Computed values

Task: estimate the DFT (PBEsol) result for Ca2Ge3O8 in C2/m.
Answer: Voigt–Reuss–Hill shear modulus 61.68 GPa, VRH-averaged elastic modulus E 161.5 GPa, ν_VRH 0.309, longitudinal sound velocity v_l (polycrystalline) 6.913 km/s and aggregate shear-wave velocity V_S 3.633 km/s

Q: What does PET-OMat-S (machine-learned potential) give for rhombohedral B6Ge in R-3m?
A: The Voigt–Reuss–Hill shear modulus is 100.7 GPa, the VRH-averaged elastic modulus E is 247.1 GPa, the second-order elastic constant C11 is 355.6 GPa, the second-order elastic constant C12 is 123.5 GPa, the second-order elastic constant C13 is 47.38 GPa and the second-order elastic constant C33 is 250.2 GPa.

Q: What does PET-OMAD-S (machine-learned potential) give for tetragonal SnSr2BaO in P4/mmm?
A: The Voigt–Reuss–Hill shear modulus is 31.41 GPa, the VRH-averaged elastic modulus E is 75.99 GPa, the highest phonon frequency at q = 0 for the cell used in the calculation is 245.8 1/cm, the enthalpy of mixing ΔH_mix from the Pm-3m end members Ba3SnO and Sr3SnO is 22.64 meV/atom, the ν_VRH is 0.209 and the longitudinal sound velocity v_l (polycrystalline) is 4.034 km/s.

Q: What does SevenNet-0 (machine-learned potential) give for monoclinic Zr3HfY4Sb4 in C2/m?
A: The Voigt–Reuss–Hill shear modulus is 25.31 GPa, the VRH-averaged elastic modulus E is 68.85 GPa, the highest phonon frequency at q = 0 for the cell used in the calculation is 155.5 1/cm, the enthalpy of mixing ΔH_mix from the I4/mmm end members YZrSb and YHfSb is -0.739 meV/atom, the ν_VRH is 0.360 and the longitudinal sound velocity v_l (polycrystalline) is 4.052 km/s.

Task: estimate the PET-OMAD-S (machine-learned potential) result for Mg4Sn3GeSb8 in P1.
Answer: Voigt–Reuss–Hill shear modulus 15.17 GPa, VRH-averaged elastic modulus E 40.29 GPa, ν_VRH 0.328, longitudinal sound velocity v_l (polycrystalline) 3.570 km/s, aggregate shear-wave velocity V_S 1.806 km/s and elastic-constant Debye temperature T_D 187.0 K

Task: estimate the Stillinger-Weber (force field) result for monoclinic ZnHgCdTe3 in Cm.
Answer: Voigt–Reuss–Hill shear modulus 17.82 GPa, VRH-averaged elastic modulus E 47.29 GPa, ν_VRH 0.327, longitudinal sound velocity v_l (polycrystalline) 3.239 km/s, aggregate shear-wave velocity V_S 1.643 km/s and elastic-constant Debye temperature T_D 172.8 K

Q: What does PET-MAD-S 1.6+D3(BJ) (machine-learned potential) give for trigonal In2Ca2S5 in P-3m1?
A: The Voigt–Reuss–Hill shear modulus is 16.88 GPa, the VRH-averaged elastic modulus E is 44.70 GPa, the second-order elastic constant C11 is 82.91 GPa, the second-order elastic constant C12 is 36.33 GPa, the second-order elastic constant C13 is 23.45 GPa and the second-order elastic constant C33 is 58.50 GPa.

Q: What does EAM (force field) give for orthorhombic Pt8CuCo in Cmmm?
A: The Voigt–Reuss–Hill shear modulus is 67.67 GPa, the VRH-averaged elastic modulus E is 186.6 GPa, the highest phonon frequency at q = 0 for the cell used in the calculation is 226.2 1/cm, the enthalpy of mixing ΔH_mix from the I4/mmm end members CoPt4 and CuPt4 is 0.185 meV/atom, the ν_VRH is 0.379 and the longitudinal sound velocity v_l (polycrystalline) is 4.191 km/s.

Task: estimate the MACE-MPA-0 (machine-learned potential) result for Ta2Nb5 in R-3m.
Answer: Voigt–Reuss–Hill shear modulus 24.90 GPa, VRH-averaged elastic modulus E 71.26 GPa, second-order elastic constant C11 203.4 GPa, second-order elastic constant C12 158.5 GPa, second-order elastic constant C13 157.9 GPa and second-order elastic constant C33 193.2 GPa

Q: What does SevenNet-l3i5 (machine-learned potential) give for tetragonal Cu3MoTi4 in P4/mmm?
A: The Voigt–Reuss–Hill shear modulus is 34.03 GPa, the VRH-averaged elastic modulus E is 93.70 GPa, the second-order elastic constant C11 is 157.4 GPa, the second-order elastic constant C12 is 122.1 GPa, the second-order elastic constant C13 is 112.7 GPa and the second-order elastic constant C33 is 138.0 GPa.

Task: estimate the MACE-MPA-0 (machine-learned potential) result for tetragonal CuK4CsO2Se in P4/mmm.
Answer: Voigt–Reuss–Hill shear modulus 8.48 GPa, VRH-averaged elastic modulus E 22.32 GPa, second-order elastic constant C11 36.46 GPa, second-order elastic constant C12 9.05 GPa, second-order elastic constant C13 9.63 GPa and second-order elastic constant C33 55.57 GPa

Task: estimate the PET-MAD-S 1.6 (machine-learned potential) result for triclinic ScSrF5 in P-1.
Answer: Voigt–Reuss–Hill shear modulus 20.50 GPa, VRH-averaged elastic modulus E 52.19 GPa, ν_VRH 0.273, longitudinal sound velocity v_l (polycrystalline) 4.271 km/s, aggregate shear-wave velocity V_S 2.387 km/s and elastic-constant Debye temperature T_D 320.8 K

Task: estimate the PET-OMat-S (machine-learned potential) result for monoclinic Cu4V in C2/m (remark: not the ground state).
Answer: Voigt–Reuss–Hill shear modulus 41.22 GPa, VRH-averaged elastic modulus E 111.4 GPa, highest phonon frequency at q = 0 for the cell used in the calculation 257.2 1/cm, ν_VRH 0.351, longitudinal sound velocity v_l (polycrystalline) 4.657 km/s and aggregate shear-wave velocity V_S 2.233 km/s

Q: What does PET-MAD-S 1.6 (machine-learned potential) give for orthorhombic Pd2NbZr7 in Amm2?
A: The Voigt–Reuss–Hill shear modulus is 33.53 GPa, the VRH-averaged elastic modulus E is 89.83 GPa, the highest phonon frequency at q = 0 for the cell used in the calculation is 201.7 1/cm, the ν_VRH is 0.340, the longitudinal sound velocity v_l (polycrystalline) is 4.263 km/s and the aggregate shear-wave velocity V_S is 2.101 km/s.

Q: What does PET-MAD-S 1.6 (machine-learned potential) give for hexagonal AlRhMg in P-62m?
A: The Voigt–Reuss–Hill shear modulus is 42.47 GPa, the VRH-averaged elastic modulus E is 112.4 GPa, the second-order elastic constant C11 is 152.1 GPa, the second-order elastic constant C12 is 82.82 GPa, the second-order elastic constant C13 is 84.32 GPa and the second-order elastic constant C33 is 145.2 GPa.

Task: estimate the SevenNet-0+D3(BJ) (machine-learned potential) result for monoclinic Sr4BaN2S2 in C2/m.
Answer: Voigt–Reuss–Hill shear modulus 19.87 GPa, VRH-averaged elastic modulus E 51.80 GPa, highest phonon frequency at q = 0 for the cell used in the calculation 352.9 1/cm, enthalpy of mixing ΔH_mix from the C2/m end members Sr5N2S2 and Ba5N2S2 5.353 meV/atom, ν_VRH 0.304 and longitudinal sound velocity v_l (polycrystalline) 4.119 km/s